Calculated properties

The complex formed by hafnium at the aluminum position and an aluminum vacancy in wurtzite AlN (charge -1, spin 1/2, about C1 symmetry, nucleus: Al with 4 N at 1.88 to 1.90 Å, 4.6 Å from the atom with the most spin) was studied in r2SCAN on HSE06 geometries, where its quadrupole coupling eQVzz/h of ²⁷Al equals 1.85 MHz and its net spin on the atom (in its Voronoi cell) equals 0.004 electrons.
C on O's site next to interstitial Cu in alpha-Al2O3 [R-3c] (charge 0, spin 1/2, about C1 symmetry, nucleus: Al with 5 O at 1.87 to 2.04 Å and 1 C at 1.97 Å, 3.55 Å from the atom with the most spin) was studied in r2SCAN on HSE06 geometries, where its quadrupole coupling eQVzz/h of ²⁷Al equals -13.0 MHz and its net spin on the atom (in its Voronoi cell) equals 0.018 electrons.